{"formula": "Au2O3Se3S", "sg": "P21", "xc": "r2SCAN+rVV10", "magnetic moment [μB per atom]": 0.0}
{"formula": "La₃Y₂Si₅", "sg": "#12", "xc": "r2SCAN meta-GGA", "magnetic moment [μB per atom]": 0.0}
{"formula": "BeP₂N₄", "sg": "#82", "xc": "r2SCAN meta-GGA", "magnetic moment [μB per atom]": 0.0}
{"formula": "InAlBi₂", "sg": "#122", "xc": "r2SCAN+rVV10", "magnetic moment [μB per atom]": 0.0}
{"formula": "Y2Cu2O5", "sg": "I41/amd", "xc": "r2SCAN meta-GGA", "magnetic moment [μB per atom]": 0.0}
{"formula": "VPd₆Sb", "sg": "#225", "xc": "r2SCAN meta-GGA", "magnetic moment [μB per atom]": 0.0}
{"formula": "Hf2GeN4", "sg": "P21/m", "xc": "r2SCAN meta-GGA", "magnetic moment [μB per atom]": 0.0}
{"formula": "Na₈LiV₄Mn₃H₂₄", "sg": "#221", "xc": "r2SCAN+rVV10", "magnetic moment [μB per atom]": 0.5}
{"formula": "Cu₂Zn₂O₃", "sg": "#29", "xc": "r2SCAN meta-GGA", "magnetic moment [μB per atom]": 0.0}
{"formula": "LaTi₃O₆", "sg": "#19", "xc": "r2SCAN+U", "magnetic moment [μB per atom]": 0.0}
{"formula": "Fe4AlGeO8", "sg": "P213", "xc": "r2SCAN meta-GGA", "magnetic moment [μB per atom]": 1.2}
{"formula": "Nb10V7Ge3", "sg": "C2/m", "xc": "r2SCAN meta-GGA", "magnetic moment [μB per atom]": 0.0}
{"formula": "Ca₂YP", "sg": "#129", "xc": "r2SCAN+rVV10", "magnetic moment [μB per atom]": 0.1}
{"formula": "Mo3N4", "sg": "C2/m", "xc": "r2SCAN+rVV10", "magnetic moment [μB per atom]": 0.0}
{"formula": "V₂Mo", "sg": "#139", "xc": "r2SCAN meta-GGA", "magnetic moment [μB per atom]": 0.0}
{"formula": "GeV₂S₅", "sg": "#166", "xc": "r2SCAN+rVV10", "remark": "the magnetic order is undecided", "magnetic moment [μB per atom]": 0.5}
{"formula": "Mn₃Fe₄F₁₈", "sg": "#217", "xc": "r2SCAN+U+rVV10", "magnetic moment [μB per atom]": 0.2}
{"formula": "CuMgCrTe₃", "sg": "#156", "xc": "r2SCAN+rVV10", "remark": "the magnetic order is undecided", "magnetic moment [μB per atom]": 0.5}
{"formula": "Mn₃HTe₂Br", "sg": "#17", "xc": "r2SCAN+rVV10", "magnetic moment [μB per atom]": 0.0}
{"formula": "La2Co7", "sg": "R-3m", "xc": "r2SCAN meta-GGA", "magnetic moment [μB per atom]": 1.1, "experiment": "La2Co7 (P63/mmc): saturation moment per atom = 0.733 μB"}
{"formula": "K₃AsSe₂S₂", "sg": "#62", "xc": "HSE06 hybrid DFT", "magnetic moment [μB per atom]": 0.0}
{"formula": "CrVO4", "sg": "Cc", "xc": "r2SCANh", "magnetic moment [μB per atom]": 0.5}
{"formula": "AuV₃O₆", "sg": "#4", "xc": "r2SCAN+U", "remark": "the magnetic order is undecided", "magnetic moment [μB per atom]": 0.3}
{"formula": "LaF", "sg": "#139", "xc": "r2SCAN meta-GGA", "remark": "the magnetic order is undecided", "magnetic moment [μB per atom]": 0.1}